HSE run on MgEuSr2Si2O8 (P21/c) finished: calculated minimum vertical gap between the valence and conduction bands = 3.06 eV
r2SCAN+DMFT at 600 K with a fixed double counting run on ZnFe (P4/mmm), double counting: fixed, bands: r2scan, kelvin: 600 finished: relative change in ρ at one-tenth of the assumed scattering rate = 14 %, DMFT power factor in the paramagnetic state at 600 K = 0.1 μW/(cm K²), electronic contribution to the thermal conductivity of the paramagnetic phase at 600 K (DMFT) = 12.7 W/mK
GGA-PBEsol run on Ta2Mg5CaO2N6 (Pc) finished: crystal density = 6.30 g/cc, energy relative to competing phases = 112 meV per atom
r2SCAN, with independent particles run on Au12Re3WTa8 (Pm) finished: extinction coefficient k of the film at 365 nm = 2.59, thin-film refractive index (n) at λ = 365 nm = 2.53
r2SCAN+rVV10 run on rhombohedral germanium monotelluride finished: crystal density = 6.12 g/cc, cohesive energy Ec = 3.33 eV per atom; vs observed: density = 6.14 g/cm³, cohesive energy = 589 kJ/mol, or 3.05 eV per atom (heats of formation)
GGA-PBEsol run on Bi4Ba3O12 (Im-3) finished: magnetic moment per atom = 0.00 Bohr magnetons per atom
r²SCAN run on Fe4ZrMg (F-43m) finished: E_f = -0.04 eV per atom
r²SCAN run on Y2Re3Ru (P63/mmc), (0001) surface finished: surface energy per unit area = 2.04 J/m²